First-principles data

| Formula | Space group | Case | Method | Remark | Result |
|---|---|---|---|---|---|
| SnSi2 | P6/mmm | - | PET-OMAD-S (machine-learned potential) | doubtful: it relaxed to a cell whose proportions differ from the given one's by over 8% | ΔE (vs. P$\bar{3}$m1 phase) 156.5 meV per atom |
| CoAl$_{2}$ | P$\bar{3}$m1 | at p = 4 GPa | DFT-PBE | - | net spin moment 0.1 μB/atom |